{"compound": "GdFeO3-type TmVO3", "system": "at T = 300 K", "method": "r²SCAN+U", "median mean free path of heat carriers [nm]": 53, "median group speed of heat-conducting phonon modes [km s⁻¹]": 2.8, "median τ of heat-carrying phonons [ps]": 16}
{"compound": "Cs2LiScCl6", "space_group": "#166", "system": "at T = 300 K", "method": "r²SCAN+rVV10", "median mean free path of heat carriers [nm]": 10, "median group speed of heat-conducting phonon modes [km s⁻¹]": 1.9, "median τ of heat-carrying phonons [ps]": 5.5}
{"compound": "Y6NiSi2S14", "space_group": "#143", "system": "at T = 600 K", "method": "r²SCAN", "median mean free path of heat carriers [nm]": 18, "median group speed of heat-conducting phonon modes [km s⁻¹]": 3.1, "median τ of heat-carrying phonons [ps]": 4.6}
{"compound": "AgCoPdO4", "space_group": "#74", "system": "at T = 600 K", "method": "r²SCAN+U", "median mean free path of heat carriers [nm]": 7.5, "median group speed of heat-conducting phonon modes [km s⁻¹]": 2.5, "median τ of heat-carrying phonons [ps]": 3.4}
{"compound": "BaZnOTe", "space_group": "#186", "system": "at T = 300 K", "method": "r²SCAN+rVV10", "median mean free path of heat carriers [nm]": 29, "median group speed of heat-conducting phonon modes [km s⁻¹]": 1.7, "median τ of heat-carrying phonons [ps]": 16}
{"compound": "CdS", "space_group": "R3m", "system": "at 300 K", "method": "r²SCAN+rVV10", "median mean free path of heat carriers [nm]": 100, "median group speed of heat-conducting phonon modes [km s⁻¹]": 1.7, "median τ of heat-carrying phonons [ps]": 51}
{"compound": "magnesium metaphosphate (MgP2O6)", "space_group": "#15", "system": "at T = 300 K", "method": "r²SCAN", "median mean free path of heat carriers [nm]": 7.0, "median group speed of heat-conducting phonon modes [km s⁻¹]": 2.5, "median τ of heat-carrying phonons [ps]": 3.1}
{"compound": "Mn3Pd5", "space_group": "#65", "system": "at T = 300 K", "method": "r²SCAN", "median mean free path of heat carriers [nm]": 12, "median group speed of heat-conducting phonon modes [km s⁻¹]": 2.4, "median τ of heat-carrying phonons [ps]": 5.0}
{"compound": "hematite (iron(III) oxide)", "system": "at T = 300 K", "method": "r²SCAN+U", "median mean free path of heat carriers [nm]": 58, "median group speed of heat-conducting phonon modes [km s⁻¹]": 4.1, "median τ of heat-carrying phonons [ps]": 13}
{"compound": "beta-VO(PO4)", "space_group": "Pnma", "system": "at 600 K", "method": "r²SCAN", "median mean free path of heat carriers [nm]": 5.1, "median group speed of heat-conducting phonon modes [km s⁻¹]": 3.0, "median τ of heat-carrying phonons [ps]": 2.0}
{"compound": "Te2SeO7", "space_group": "Pmn21", "system": "at 300 K", "method": "r²SCAN+rVV10", "median mean free path of heat carriers [nm]": 14, "median group speed of heat-conducting phonon modes [km s⁻¹]": 1.8, "median τ of heat-carrying phonons [ps]": 7.6}
{"compound": "ZrSnO4", "space_group": "C2/c", "system": "at 300 K", "method": "r²SCAN", "median mean free path of heat carriers [nm]": 26, "median group speed of heat-conducting phonon modes [km s⁻¹]": 3.5, "median τ of heat-carrying phonons [ps]": 7.2}
{"compound": "orthorhombic perovskite NGO", "system": "at T = 600 K", "method": "r²SCAN", "median mean free path of heat carriers [nm]": 18, "median group speed of heat-conducting phonon modes [km s⁻¹]": 3.0, "median τ of heat-carrying phonons [ps]": 5.9}
{"compound": "HoPO4", "space_group": "I41/amd", "system": "at 600 K", "method": "r²SCAN", "median mean free path of heat carriers [nm]": 34, "median group speed of heat-conducting phonon modes [km s⁻¹]": 3.5, "median τ of heat-carrying phonons [ps]": 10}
{"compound": "AgAlCl5", "space_group": "#15", "system": "at T = 300 K", "method": "r²SCAN+rVV10", "median mean free path of heat carriers [nm]": 2.5, "median group speed of heat-conducting phonon modes [km s⁻¹]": 1.5, "median τ of heat-carrying phonons [ps]": 1.7}
{"compound": "cesium tetrafluoromanganate(II) (Cs2MnF4)", "space_group": "#139", "system": "at T = 300 K", "method": "r²SCAN+U", "median mean free path of heat carriers [nm]": 16, "median group speed of heat-conducting phonon modes [km s⁻¹]": 1.8, "median τ of heat-carrying phonons [ps]": 7.4}
{"compound": "Ga4Sb3As", "space_group": "#121", "system": "at T = 300 K", "method": "r²SCAN+rVV10", "median mean free path of heat carriers [nm]": 260, "median group speed of heat-conducting phonon modes [km s⁻¹]": 2.3, "median τ of heat-carrying phonons [ps]": 100}
{"compound": "FeGeMoO6", "space_group": "#102", "system": "at T = 600 K", "method": "r²SCAN+U", "median mean free path of heat carriers [nm]": 20, "median group speed of heat-conducting phonon modes [km s⁻¹]": 4.1, "median τ of heat-carrying phonons [ps]": 4.0}
{"compound": "Sr2MnTiO6", "space_group": "#123", "system": "at T = 600 K", "method": "r²SCAN+U", "median mean free path of heat carriers [nm]": 1.7, "median group speed of heat-conducting phonon modes [km s⁻¹]": 4.1, "median τ of heat-carrying phonons [ps]": 0.41}
{"compound": "Y2SiO4(CO3)", "space_group": "#2", "system": "at T = 600 K", "method": "r²SCAN", "median mean free path of heat carriers [nm]": 10, "median group speed of heat-conducting phonon modes [km s⁻¹]": 3.4, "median τ of heat-carrying phonons [ps]": 2.9}
{"compound": "zircon-type ytterbium arsenate", "system": "at T = 600 K", "method": "r²SCAN", "median mean free path of heat carriers [nm]": 19, "median group speed of heat-conducting phonon modes [km s⁻¹]": 3.0, "median τ of heat-carrying phonons [ps]": 6.2}
{"compound": "Cu2Al2SeS3", "space_group": "#5", "system": "at T = 600 K", "method": "r²SCAN", "median mean free path of heat carriers [nm]": 83, "median group speed of heat-conducting phonon modes [km s⁻¹]": 2.9, "median τ of heat-carrying phonons [ps]": 27}
{"compound": "romarchite (stannous oxide)", "system": "at T = 300 K", "method": "r²SCAN+rVV10", "remark": "Its ground state's k-mesh showed a gap that its calculated bands lack, so these runs had an insulator's smearing and k-points, and their numbers may be far off", "median mean free path of heat carriers [nm]": 28, "median group speed of heat-conducting phonon modes [km s⁻¹]": 2.4, "median τ of heat-carrying phonons [ps]": 12}
{"compound": "Ca3SnTe4", "space_group": "P4/mmm", "system": "at 300 K", "method": "r²SCAN+rVV10", "median mean free path of heat carriers [nm]": 16, "median group speed of heat-conducting phonon modes [km s⁻¹]": 1.8, "median τ of heat-carrying phonons [ps]": 7.8}